Computed values

Q: What does HSE06 give for W3Co2Al3 (space group P-62m, hexagonal)?
A: The elastic constant C33 is 479.1 GPa, the elastic constant C44 is 95.66 GPa, the Poisson's ratio (Hill average) is 0.344, the longitudinal speed of sound in a polycrystal is 5.353 km/s, the transverse speed of sound in a polycrystal is 2.611 km/s and the elastic Debye temperature is 361.2 K.

Q: What does r²SCAN give for LiTaO3 (space group R-3c, rhombohedral)?
A: The elastic constant C33 is 301.0 GPa, the elastic constant C44 is 124.9 GPa, the Poisson's ratio (Hill average) is 0.225, the longitudinal speed of sound in a polycrystal is 6.519 km/s, the transverse speed of sound in a polycrystal is 3.885 km/s and the elastic Debye temperature is 582.8 K.
Experiment gives LiTaO3 (R3c) a longitudinal speed of sound of 6.16 km/s and a Debye temperature of 504 K (from elastic constants, tantalum-rich crystal). Experiment gives LiTaO3 (trigonal, R3c) a Poisson's ratio of 0.207 (298 K, Hill average of single-crystal elastic constants) and a transverse speed of sound of 3.514 km/s (298 K, Hill average of measured adiabatic single-crystal elastic constants).